Relaxed structures from a DFT study of interstitial H near the interface of orthorhombic Hf0.5Zr0.5O2(100) on amorphous SiO2

They can include metastable forms and reference structures, such as a clean host or a free molecule. Learned potentials proposed many of the starting structures, and made any amorphous part.

A periodic cell (HHf25O174Si37Zr25, charge -1), relaxed in r2SCAN:
262
Lattice="11.3069 0 0 0.0483 11.343 0 0 0 25.8547" pbc="T T T"
O 9.685 8.004 0.009
O 11.192 10.279 0.03
O 6.734 1.069 0.128
O 9.309 1.87 0.246
O 2.88 6.02 0.169
O 4.944 7.659 0.234
O 0.342 6.792 0.321
O 7.262 8.852 0.253
O 4.891 4.134 0.38
O 2.447 10.935 0.38
Zr 9.109 4.128 0.93
Hf 1.094 4.982 0.947
Zr 2.42 1.854 0.959
Hf 3.557 9.32 1.086
Zr 11.294 8.62 1.198
Hf 5.913 2.785 1.337
Zr 4.646 5.843 1.305
Zr 6.835 10.71 1.274
Hf 10.461 0.621 1.435
Hf 8.229 7.41 1.403
O 8.8 10.746 1.729
O 4.254 1.607 1.771
O 10.912 3.686 1.808
O 6.599 6.206 1.846
O 1.86 8.453 1.879
O 7.686 3.329 2.404
O 2.021 3.425 2.422
O 5.318 10.094 2.404
O 0.935 1.101 2.466
O 8.896 5.617 2.569
O 9.911 7.937 2.564
O 6.486 1.033 2.719
O 3.199 5.596 2.663
O 4.154 7.927 2.664
O 11.034 10.248 2.686
O 0.694 6.126 2.93
O 5.283 4.044 2.978
O 7.482 8.681 2.962
O 3.007 10.73 3.026
O 9.78 1.629 3.096
Zr 4.603 0.524 3.627
Zr 0.256 2.865 3.618
Zr 7.059 5.128 3.647
Zr 2.418 7.34 3.633
Zr 9.27 9.706 3.736
Hf 7.945 1.821 4.014
Hf 3.422 4.09 4.019
Hf 10.3 6.311 4.019
Hf 5.647 8.601 3.97
Hf 1.253 10.896 3.994
O 3.474 1.996 4.441
O 10.315 4.244 4.497
O 5.812 6.535 4.452
O 1.236 8.806 4.494
O 8.076 11.107 4.508
O 7.286 3.563 5.044
O 5.049 10.345 5.027
O 0.495 1.301 5.053
O 2.745 5.825 5.125
O 9.564 8.104 5.064
O 1.664 3.574 5.206
O 8.464 5.84 5.214
O 6.161 1.303 5.293
O 3.939 8.09 5.266
O 10.71 10.395 5.276
O 9.153 2.013 5.747
O 4.678 4.261 5.697
O 0.172 6.53 5.712
O 6.957 8.815 5.668
O 2.451 11.09 5.723
Zr 2.284 1.825 6.297
Zr 9.104 4.09 6.303
Zr 4.564 6.358 6.294
Zr 0.07 8.649 6.295
Zr 6.837 10.898 6.29
Hf 10.36 0.644 6.642
Hf 5.85 2.883 6.645
Hf 8.124 7.44 6.608
Hf 3.614 9.684 6.632
Hf 1.354 5.148 6.664
O 4.129 1.732 7.148
O 10.944 3.975 7.149
O 6.425 6.252 7.098
O 1.915 8.525 7.12
O 8.68 10.82 7.158
O 5.379 10.227 7.64
O 0.825 1.152 7.668
O 7.618 3.435 7.705
O 3.139 5.662 7.696
O 9.897 7.968 7.661
O 8.779 5.701 7.841
O 6.507 1.143 7.916
O 1.998 3.401 7.883
O 4.247 7.976 7.876
O 11.059 10.242 7.851
O 0.74 6.266 8.349
O 7.507 8.565 8.329
O 9.747 1.734 8.399
O 5.24 3.96 8.388
O 3.018 10.815 8.382
Zr 4.718 0.647 8.934
Zr 6.939 5.231 8.918
Zr 2.48 7.445 8.926
Zr 9.243 9.755 8.9
Zr 0.182 2.886 8.966
Hf 10.206 6.422 9.223
Hf 7.898 1.931 9.318
Hf 3.418 4.094 9.318
Hf 5.687 8.671 9.28
Hf 1.195 10.902 9.267
O 5.658 6.584 9.677
O 1.208 8.813 9.675
O 10.268 4.348 9.796
O 3.502 1.999 9.914
O 8.208 11.255 9.954
O 5.107 10.439 10.212
O 0.594 1.294 10.28
O 2.733 5.84 10.26
O 9.583 8.169 10.255
O 7.263 3.722 10.401
O 8.398 5.986 10.415
O 10.682 10.421 10.393
O 1.578 3.602 10.485
O 6.114 1.457 10.56
O 3.867 8.208 10.588
O 9.068 2.176 11.012
O 11.317 6.517 11.041
O 6.908 8.863 10.955
O 4.62 4.274 11.053
O 2.291 10.919 11.168
Zr 2.264 1.747 11.53
Zr 9.029 4.257 11.486
Zr 4.439 6.405 11.486
Zr 0.103 8.682 11.463
Zr 6.617 10.925 11.609
Hf 9.712 0.361 11.776
Hf 1.213 5.156 11.929
Hf 8.224 7.578 11.88
Hf 5.93 3.061 12.115
O 6.385 6.329 12.18
O 1.781 8.319 12.347
Hf 3.314 9.552 12.327
O 10.88 3.791 12.455
O 8.331 10.677 12.51
H 0.702 1.474 12.818
O 2.925 5.935 12.819
O 3.582 1.076 12.934
O 9.901 8.22 12.918
O 10.978 10.405 12.949
O 2.192 3.372 12.965
O 8.826 5.805 12.99
O 6.174 1.24 13.089
O 5.151 10.392 13.1
O 7.52 3.8 13.214
O 4.634 7.71 13.246
O 9.779 1.562 13.411
Si 11.06 2.485 13.415
O 4.72 3.502 13.641
Si 6.113 7.175 13.612
O 7.303 8.22 13.591
Si 4.861 0.536 13.777
O 0.738 5.815 13.809
Si 10.332 9.355 14.024
Si 3.22 3.545 14.246
Si 7.874 5.135 14.151
O 2.724 9.897 14.225
Si 2.217 6.135 14.338
O 6.535 5.962 14.649
O 0.248 2.794 14.896
O 0.293 8.813 14.854
O 2.922 4.897 15.102
O 9.193 9.652 15.137
O 2.463 7.451 15.224
Si 1.869 8.964 15.213
O 4.848 0.715 15.4
O 2.954 2.392 15.377
O 8.781 4.982 15.485
O 0.444 0.343 16.016
Si 11.28 1.877 16.192
Si 4.159 1.9 16.317
O 9.563 7.38 16.444
O 9.683 1.816 16.493
O 5.139 3.19 16.544
Si 9.233 8.969 16.616
Si 9.475 5.788 16.722
O 1.787 9.561 16.746
O 10.876 5.046 17.077
Si 0.559 10.53 17.168
O 0.703 2.681 17.395
O 7.577 3.089 17.357
O 7.802 9.147 17.413
O 10.449 9.732 17.4
O 3.692 1.469 17.827
Si 8.842 2.222 17.804
Si 6.109 3.583 17.77
Si 11.184 3.85 18.145
O 8.683 5.603 18.108
O 6.151 5.157 18.189
O 0.777 0.026 18.534
O 8.316 0.897 18.557
O 9.833 3.129 18.726
Si 7.108 8.934 18.885
Si 7.396 5.833 19.018
O 5.62 2.721 19.054
O 5.492 9.065 19.174
Si 4.264 1.874 19.307
O 7.36 7.408 19.317
O 0.745 4.378 19.371
O 1.365 6.939 19.717
Si 8.502 0.097 19.943
O 7.804 10.012 19.872
Si 0.334 10.964 20.015
O 4.65 0.53 20.098
O 0.593 9.389 20.082
O 10.092 11.222 20.257
O 3.337 2.708 20.37
O 7.539 5.101 20.448
Si 1.228 5.48 20.405
O 3.127 8.8 20.45
Si 1.603 8.276 20.602
Si 4.738 8.83 20.612
O 2.685 5.137 20.983
O 1.056 0.46 21.141
O 7.941 1.005 21.136
O 5.137 4.386 21.198
Si 3.626 3.927 21.435
O 5.214 7.471 21.357
Si 4.708 0.192 21.686
Si 6.632 4.66 21.707
O 0.215 5.572 21.67
O 5.156 9.98 21.681
O 1.116 7.981 22.126
O 7.271 3.313 22.302
O 3.302 0.403 22.399
Si 7.254 1.711 22.384
O 5.751 1.134 22.483
Si 1.734 0.666 22.575
O 6.526 5.809 22.847
Si 0.479 6.661 22.846
Si 5.476 7.045 22.902
O 3.443 3.665 23.032
O 1.442 2.152 23.149
O 8.091 1.382 23.74
O 4.101 6.688 23.657
O 10.419 6.81 23.687
O 1.241 10.941 23.678
O 6.169 8.25 23.755
O 1.631 6.222 23.873
Si 2.553 2.866 24.136
Si 2.842 6.962 24.678
O 3.336 1.743 24.976
Si 7.932 1.898 25.246
O 2.67 8.492 25.164
Si 10.197 6.462 25.273
Si 5.874 8.692 25.265
Si 1.144 11.113 25.267
O 1.892 3.603 25.477
O 10.691 4.811 25.51
O 7.449 3.405 25.604
O 5.202 10.118 25.641
O 0.597 1.241 25.784
O 8.645 5.913 25.806

A periodic cell (HHf25O174Si37Zr25, charge -1), relaxed in r2SCAN:
262
Lattice="11.3069 0 0 0.0483 11.343 0 0 0 25.8547" pbc="T T T"
O 11.184 10.26 0.016
O 6.726 1.067 0.147
O 2.87 6.004 0.15
O 4.933 7.652 0.224
O 7.258 8.838 0.243
O 9.305 1.883 0.266
O 0.345 6.779 0.297
O 4.876 4.124 0.376
O 2.441 10.919 0.357
Zr 2.407 1.84 0.949
Zr 9.107 4.121 0.942
Hf 1.091 4.978 0.955
Hf 3.551 9.308 1.073
Zr 11.294 8.601 1.184
Hf 5.897 2.784 1.345
Zr 4.639 5.837 1.297
Zr 6.831 10.694 1.269
Hf 10.46 0.609 1.424
Hf 8.227 7.397 1.393
O 8.796 10.736 1.719
O 4.243 1.598 1.758
O 10.913 3.688 1.81
O 6.593 6.198 1.838
O 1.86 8.441 1.87
O 0.937 1.083 2.43
O 7.677 3.322 2.409
O 2.018 3.408 2.431
O 5.314 10.076 2.39
O 3.185 5.58 2.647
O 8.893 5.611 2.576
O 9.91 7.925 2.55
O 6.47 1.02 2.73
O 4.154 7.91 2.657
O 11.036 10.233 2.671
O 0.692 6.126 2.917
O 7.482 8.678 2.948
O 5.276 4.045 2.976
O 3.012 10.721 2.994
O 9.778 1.627 3.074
Zr 4.59 0.514 3.618
Zr 0.254 2.854 3.614
Zr 2.42 7.322 3.63
Zr 7.059 5.125 3.653
Zr 9.273 9.693 3.719
Hf 7.939 1.828 4.004
Hf 3.419 4.085 4.022
Hf 10.307 6.299 4.024
Hf 5.652 8.589 3.957
Hf 1.262 10.881 3.971
O 3.498 1.998 4.44
O 5.817 6.535 4.447
O 10.337 4.249 4.504
O 1.252 8.793 4.492
O 8.106 11.113 4.502
O 0.508 1.275 4.977
O 7.282 3.568 5.041
O 5.07 10.341 5.013
O 2.747 5.813 5.12
O 9.572 8.092 5.055
O 1.669 3.555 5.229
O 8.474 5.834 5.224
O 10.721 10.369 5.248
O 6.19 1.304 5.328
O 3.942 8.086 5.261
O 9.173 2.041 5.694
O 4.686 4.266 5.697
O 0.196 6.524 5.715
O 6.972 8.819 5.651
O 2.493 11.089 5.688
Zr 2.301 1.814 6.304
Zr 9.111 4.089 6.318
Zr 4.566 6.353 6.293
Zr 0.078 8.628 6.28
Zr 6.862 10.895 6.278
Hf 10.337 0.636 6.562
Hf 8.133 7.445 6.608
Hf 3.669 9.697 6.612
Hf 5.857 2.901 6.665
Hf 1.354 5.117 6.697
O 6.426 6.272 7.09
O 4.157 1.741 7.175
O 10.937 3.998 7.186
O 1.923 8.617 7.155
O 8.679 10.812 7.152
O 0.773 1.133 7.503
O 5.433 10.248 7.643
O 7.612 3.472 7.703
O 3.135 5.686 7.695
O 9.904 7.964 7.66
O 11.033 10.219 7.809
O 2.019 3.383 7.938
O 8.773 5.72 7.857
O 4.276 8.002 7.864
O 6.57 1.191 7.992
O 9.687 1.764 8.285
O 7.528 8.587 8.329
O 3.11 10.844 8.348
O 5.222 3.992 8.398
O 0.745 6.273 8.358
Zr 6.94 5.261 8.918
Zr 2.516 7.432 8.903
Zr 9.255 9.778 8.9
Zr 4.783 0.678 8.972
Zr 0.095 2.792 8.998
Hf 1.27 10.762 9.096
Hf 10.204 6.432 9.227
Hf 5.709 8.722 9.291
Hf 7.928 1.971 9.385
Hf 3.413 4.038 9.378
O 5.687 6.64 9.685
O 1.196 8.744 9.672
O 1.088 1.214 9.89
O 10.227 4.351 9.857
O 8.3 0.008 10.002
O 3.654 2.034 10.047
O 5.167 10.478 10.239
O 2.732 5.839 10.271
O 9.627 8.226 10.258
H 10.403 1.969 10.416
O 7.277 3.769 10.367
O 8.397 6.036 10.439
O 10.764 10.517 10.363
O 6.179 1.462 10.597
O 3.883 8.22 10.567
O 1.614 3.57 10.665
O 7.02 8.968 10.929
O 11.308 6.586 11.037
O 4.706 4.343 11.068
O 2.275 10.777 11.159
Zr 2.244 1.537 11.502
Zr 4.465 6.418 11.472
Zr 0.148 8.766 11.475
O 8.639 2.225 11.611
Zr 8.998 4.288 11.573
Hf 9.889 0.506 11.688
Zr 6.736 10.974 11.69
Hf 1.219 5.287 11.852
Hf 8.252 7.617 11.859
Hf 5.964 3.044 12.099
O 6.393 6.452 12.185
O 1.805 8.254 12.354
Hf 3.35 9.515 12.375
O 0.294 1.499 12.493
O 10.856 3.998 12.51
O 8.446 10.944 12.596
O 2.992 5.836 12.846
O 9.915 8.232 12.907
O 3.474 0.921 13.011
O 8.775 5.861 13.044
O 10.957 10.418 12.97
O 6.1 1.266 13.138
O 5.201 10.376 13.124
O 4.597 7.779 13.222
O 1.902 3.258 13.278
O 7.362 3.924 13.303
Si 0.293 2.854 13.355
O 7.294 8.365 13.543
O 4.532 3.385 13.551
Si 6.104 7.324 13.59
Si 4.821 0.495 13.805
O 0.784 5.825 13.802
Si 10.321 9.354 14.03
Si 7.777 5.245 14.194
Si 2.261 6.115 14.339
O 2.721 9.861 14.255
Si 3.174 3.496 14.373
O 6.479 6.142 14.676
O 11.029 2.612 14.801
O 0.282 8.786 14.853
O 2.911 4.877 15.171
O 2.483 7.425 15.238
Si 1.857 8.926 15.224
O 9.188 9.645 15.155
O 4.806 0.676 15.435
O 2.882 2.346 15.487
O 8.654 5.021 15.534
O 0.37 0.269 15.974
Si 11.074 1.749 16.158
Si 4.126 1.834 16.374
O 9.513 7.377 16.475
O 9.523 1.57 16.577
O 5.077 3.159 16.555
Si 9.201 8.967 16.637
Si 9.41 5.79 16.749
O 1.766 9.525 16.757
O 10.81 5.022 17.039
Si 0.534 10.491 17.164
O 0.56 2.643 17.251
O 7.52 3.068 17.338
O 7.771 9.157 17.436
O 10.426 9.705 17.425
Si 8.726 2.152 17.848
Si 6.061 3.578 17.765
O 3.695 1.399 17.886
Si 11.106 3.806 18.084
O 6.124 5.154 18.167
O 8.671 5.58 18.161
O 0.771 0.022 18.505
O 8.12 0.91 18.668
O 9.772 3.074 18.689
Si 7.07 8.913 18.902
Si 7.357 5.81 19.033
O 5.587 2.741 19.067
O 5.455 9.051 19.185
O 0.692 4.317 19.307
O 7.316 7.383 19.317
Si 4.273 1.845 19.352
O 1.275 6.893 19.673
O 7.774 9.955 19.921
Si 8.445 0.051 19.991
O 0.579 9.377 20.043
Si 0.31 10.951 19.982
O 4.727 0.528 20.146
O 10.06 11.21 20.164
O 3.31 2.658 20.392
Si 1.166 5.425 20.352
O 3.088 8.706 20.422
O 7.485 5.062 20.453
Si 1.548 8.225 20.561
Si 4.693 8.78 20.614
O 2.634 5.096 20.91
O 1 0.445 21.129
O 7.95 0.903 21.246
O 5.082 4.378 21.204
Si 3.573 3.909 21.428
O 5.208 7.431 21.351
O 0.183 5.509 21.644
Si 4.69 0.152 21.726
Si 6.581 4.617 21.714
O 5.066 9.924 21.705
O 1.047 7.936 22.078
O 7.2 3.251 22.287
O 3.261 0.412 22.366
Si 7.227 1.655 22.441
Si 1.692 0.657 22.559
O 5.741 1.04 22.572
Si 0.448 6.609 22.817
O 6.501 5.765 22.856
Si 5.465 7.015 22.902
O 3.376 3.675 23.024
O 1.397 2.141 23.136
O 4.083 6.673 23.646
O 10.395 6.76 23.668
O 6.167 8.219 23.748
O 1.221 10.921 23.659
O 8.097 1.384 23.78
O 1.617 6.205 23.838
Si 2.506 2.854 24.129
Si 2.819 6.945 24.662
O 3.304 1.729 24.949
O 2.652 8.476 25.148
Si 7.925 1.903 25.279
Si 10.189 6.44 25.264
Si 5.871 8.678 25.254
Si 1.133 11.096 25.251
O 1.867 3.587 25.479
O 10.684 4.796 25.513
O 7.434 3.407 25.621
O 5.202 10.107 25.623
O 0.583 1.223 25.76
O 8.637 5.897 25.805
O 9.682 7.985 25.847

A periodic cell (HHf25O174Si37Zr25, charge -1), relaxed in r2SCAN:
262
Lattice="11.3069 0 0 0.0483 11.343 0 0 0 25.8547" pbc="T T T"
O 11.194 10.252 0.022
O 2.872 5.998 0.149
O 6.737 1.047 0.152
O 4.934 7.642 0.218
O 7.259 8.827 0.239
O 9.314 1.867 0.278
O 0.344 6.769 0.305
O 4.879 4.104 0.376
O 2.449 10.915 0.374
Zr 9.117 4.106 0.94
Zr 2.418 1.828 0.955
Hf 1.095 4.968 0.96
Hf 3.554 9.3 1.085
Zr 11.296 8.591 1.186
Hf 5.905 2.765 1.344
Zr 4.643 5.824 1.287
Zr 6.841 10.677 1.279
Hf 10.47 0.593 1.434
Hf 8.228 7.384 1.389
O 8.806 10.723 1.723
O 4.253 1.576 1.765
O 10.922 3.666 1.812
O 6.597 6.181 1.832
O 1.861 8.428 1.876
O 7.688 3.298 2.405
O 2.028 3.389 2.43
O 5.32 10.063 2.403
O 0.945 1.065 2.453
O 9.913 7.906 2.549
O 3.191 5.567 2.638
O 8.896 5.593 2.565
O 6.482 1.001 2.731
O 4.16 7.896 2.653
O 11.038 10.218 2.682
O 0.698 6.102 2.913
O 7.486 8.666 2.942
O 5.285 4.024 2.971
O 3.015 10.695 3.012
O 9.79 1.601 3.093
Zr 4.606 0.487 3.624
Zr 0.265 2.831 3.619
Zr 7.065 5.097 3.64
Zr 2.424 7.318 3.628
Zr 9.278 9.671 3.728
Hf 7.952 1.792 4.009
Hf 3.427 4.068 4.005
Hf 10.309 6.279 4.01
Hf 5.656 8.57 3.96
Hf 1.261 10.858 3.988
O 3.506 1.974 4.438
O 5.828 6.514 4.439
O 10.33 4.216 4.484
O 1.242 8.777 4.488
O 8.097 11.077 4.509
O 0.512 1.261 5.027
O 7.295 3.532 5.024
O 9.574 8.066 5.045
O 5.069 10.316 5.03
O 2.762 5.799 5.106
O 1.685 3.541 5.209
O 8.481 5.798 5.207
O 6.188 1.267 5.317
O 3.948 8.067 5.251
O 10.719 10.358 5.28
O 6.979 8.789 5.647
O 9.175 1.984 5.731
O 4.687 4.235 5.682
O 0.202 6.507 5.689
O 2.491 11.065 5.699
Zr 2.325 1.789 6.281
Zr 9.111 4.05 6.293
Zr 4.588 6.333 6.287
Zr 0.066 8.604 6.3
Zr 6.864 10.86 6.286
Hf 10.366 0.61 6.629
Hf 5.842 2.862 6.642
Hf 8.134 7.396 6.595
Hf 3.656 9.664 6.622
Hf 1.384 5.132 6.65
O 10.977 3.964 7.113
O 6.44 6.204 7.075
O 1.931 8.543 7.115
O 4.151 1.685 7.169
O 8.681 10.814 7.178
O 0.851 1.101 7.596
O 9.895 7.912 7.636
O 7.614 3.402 7.654
O 3.155 5.659 7.682
O 5.417 10.216 7.673
O 8.79 5.646 7.848
O 4.291 7.967 7.845
O 2.04 3.387 7.903
O 11.023 10.203 7.855
O 6.532 1.134 7.965
O 0.744 6.242 8.331
O 7.507 8.538 8.275
O 9.774 1.786 8.377
O 5.219 3.94 8.368
O 3.069 10.792 8.377
Zr 0.231 2.896 8.895
Zr 6.958 5.2 8.928
Zr 2.52 7.414 8.888
Zr 9.19 9.683 8.921
Zr 4.761 0.607 8.995
Hf 10.211 6.296 9.238
Hf 1.221 10.823 9.159
Hf 7.913 1.917 9.283
Hf 5.702 8.689 9.294
Hf 3.465 4.037 9.377
O 1.248 8.77 9.645
O 5.7 6.613 9.68
O 10.363 4.277 9.824
O 3.549 1.962 9.974
O 8.395 11.313 9.968
O 0.573 1.214 10.127
O 9.636 8.087 10.22
O 7.237 3.653 10.269
O 2.715 5.81 10.258
O 5.134 10.428 10.307
O 10.743 10.309 10.393
O 8.341 5.966 10.46
O 3.882 8.196 10.515
O 6.24 1.374 10.614
O 1.634 3.517 10.636
H 10.056 2.775 10.761
O 7.152 9.016 10.808
O 4.708 4.351 11.031
O 0.072 6.555 11.008
O 9.313 2.244 11.113
O 2.262 10.879 11.106
Zr 0.181 8.621 11.444
Zr 2.193 1.579 11.527
Zr 4.444 6.406 11.457
Hf 10.098 0.355 11.684
Zr 6.787 10.95 11.721
Zr 8.687 4.299 11.838
Hf 8.267 7.585 11.822
Hf 1.197 5.22 11.873
Hf 6.035 3.062 12.099
O 6.366 6.52 12.206
O 1.863 8.289 12.322
Hf 3.384 9.573 12.321
O 0.291 1.5 12.639
O 10.783 3.993 12.552
O 8.52 11.237 12.602
O 2.979 5.841 12.835
O 9.91 8.243 12.873
O 3.468 1.014 12.983
O 11.021 10.365 13.001
O 4.561 7.89 13.141
O 5.177 10.463 13.12
O 6.143 1.307 13.155
O 8.682 6.036 13.208
O 1.861 3.32 13.29
Si 0.25 2.899 13.432
O 7.228 8.593 13.358
O 7.247 4.094 13.536
Si 6.081 7.509 13.539
O 4.528 3.449 13.604
Si 4.822 0.596 13.789
O 0.769 5.897 13.775
Si 10.36 9.298 14.04
O 2.705 9.922 14.187
Si 2.252 6.159 14.321
Si 3.168 3.554 14.386
Si 7.68 5.439 14.357
O 6.442 6.463 14.75
O 11.019 2.7 14.896
O 0.316 8.734 14.857
O 2.852 4.926 15.185
O 2.548 7.477 15.186
Si 1.895 8.963 15.18
O 9.215 9.587 15.156
O 4.79 0.754 15.42
O 2.859 2.409 15.509
O 8.534 5.175 15.7
O 0.42 0.313 15.978
Si 11.088 1.771 16.206
Si 4.121 1.905 16.376
O 9.541 1.542 16.625
O 5.072 3.227 16.582
O 9.605 7.418 16.612
Si 9.252 8.999 16.68
O 1.819 9.561 16.712
Si 9.43 5.838 16.868
O 10.802 4.995 17.059
Si 0.603 10.529 17.157
O 0.566 2.631 17.328
O 7.531 3.082 17.329
O 10.478 9.776 17.418
O 7.819 9.195 17.474
Si 6.085 3.614 17.779
O 3.709 1.442 17.886
Si 8.716 2.153 17.865
Si 11.094 3.8 18.131
O 6.193 5.184 18.195
O 8.762 5.617 18.314
O 0.874 0.01 18.519
O 8.064 0.93 18.68
O 9.755 3.066 18.724
Si 7.092 8.942 18.93
O 5.603 2.779 19.08
Si 7.394 5.838 19.104
O 5.471 9.072 19.189
O 0.679 4.322 19.345
Si 4.289 1.876 19.352
O 7.332 7.416 19.355
O 1.273 6.902 19.685
Si 8.455 0.081 19.991
O 7.787 9.982 19.96
Si 0.332 10.961 19.972
O 4.743 0.553 20.14
O 0.558 9.381 20.069
O 10.082 11.263 20.072
O 3.318 2.676 20.397
Si 1.165 5.437 20.373
O 3.086 8.72 20.409
O 7.489 5.094 20.524
Si 1.546 8.236 20.569
Si 4.693 8.79 20.608
O 2.634 5.109 20.929
O 0.989 0.444 21.148
O 5.084 4.387 21.23
O 8.01 0.937 21.262
O 5.203 7.44 21.349
Si 3.574 3.919 21.441
Si 4.699 0.165 21.716
O 0.179 5.521 21.659
O 5.057 9.935 21.699
Si 6.574 4.626 21.764
O 1.063 7.942 22.092
O 7.197 3.259 22.33
O 3.271 0.435 22.358
Si 7.248 1.66 22.452
Si 1.7 0.659 22.567
O 5.766 1.032 22.563
Si 0.448 6.62 22.828
O 6.477 5.776 22.9
Si 5.45 7.033 22.904
O 3.375 3.677 23.035
O 1.397 2.138 23.15
O 4.062 6.699 23.639
O 10.393 6.768 23.675
O 6.152 8.242 23.742
O 1.246 10.917 23.67
O 8.113 1.369 23.791
O 1.607 6.206 23.854
Si 2.51 2.849 24.138
Si 2.81 6.951 24.67
O 3.31 1.721 24.954
O 2.641 8.478 25.165
Si 7.936 1.884 25.288
Si 10.191 6.432 25.267
Si 5.868 8.678 25.256
Si 1.146 11.088 25.26
O 1.874 3.578 25.49
O 10.691 4.787 25.515
O 7.442 3.389 25.623
O 5.199 10.102 25.642
O 0.592 1.213 25.775
O 8.642 5.885 25.802
O 9.684 7.978 25.851
